Computed values

Cu3 Ga1 (P6₃/mmc) was studied in PBE (remark: doubtful), where its density of states within about 0.4 eV of the Fermi energy equals 0.269 states/eV per atom. Within optB88-vdW, Bi1 Sb1 Tl2 (P4/mmm) is found to have a density of states within about 0.4 eV of the Fermi energy of 0.515 states/eV per atom. Within PBEsol, Pt2SSe3 (P2/m) is found to have a density of states within about 0.4 eV of the Fermi energy of 0.232 states/eV per atom. Hf2V2GeSi (P4mm) was studied in r²SCAN, where its density of states within about 0.4 eV of the Fermi energy equals 0.431 states/eV per atom. A neutral Te-on-S antisite (site 3 of 6) in TaW3S6Te2 (P3m1) (36-atom cell) was studied in PBE+D3(BJ), where its density of states within about 0.4 eV of the Fermi energy equals 0.236 states/eV per atom. Within optB88-vdW, neutral hydrogen in an interstitial position (Hᵢ) in In2 Ni1 (Fm3̄m) (24-atom supercell) is found to have a density of states within about 0.4 eV of the Fermi energy of 0.437 states/eV per atom. As1 In3 P2 (P3̄m1) was studied in PBEsol, where its density of states within about 0.4 eV of the Fermi energy equals 0.438 states/eV per atom. Within PBEsol, MgB2Si2 (P21/c) is found to have a density of states within about 0.4 eV of the Fermi energy of 0.286 states/eV per atom. Within PBEsol, Ti2AlC MAX phase (P63/mmc) is found to have a density of states within about 0.4 eV of the Fermi energy of 0.394 states/eV per atom. Within PBEsol, substitutional carbon on the boron site (C_B) in B2 Ru3 Y1 (P6/mmm) (with 8.33% carbon) is found to have a density of states within about 0.4 eV of the Fermi energy of 0.638 states/eV per atom. B substituting for C in Hf2InC MAX phase (P63/mmc) (12.5% B) was studied in r²SCAN, where its density of states within about 0.4 eV of the Fermi energy equals 0.278 states/eV per atom. Within PBE, Ge-IV is found to have a density of states within about 0.4 eV of the Fermi energy of 0.215 states/eV per atom.